Simulation summary

TiAlO3 (space group R-3), biaxially strained by +1% in the (0001) plane
functional: DFT (PBEsol)
cell volume per atom: 9.6 Å^3/atom

SrCu2P4 (space group I4/mmm)
functional: DFT (PBEsol)
elastic stiffness coefficient c33: 110.0 GPa
elastic stiffness coefficient c44: 23.56 GPa
Hill-averaged Poisson ratio: 0.376
vL (polycrystal): 5.251 km s⁻¹
polycrystalline shear wave velocity: 2.340 km s⁻¹
Debye temperature from elastic wave velocities: 299.7 K